DFT results

At the r2SCAN+rVV10 level, a surface Cl atom (with no bond; accepting an H bond from O; 1.0 Å below the adsorbate-free surface's top heavy atom) beside reacted BuPO3H2 (bonded to the surface, from which Cl came loose) on Si(100)-(2×1):Cl with Cl–Si–Si–Cl dimers (θ = 0.42 nm⁻²) (remark: other products may be lower) shows an accepted H-bond length (H···acceptor, O donor) of 2.02 Å.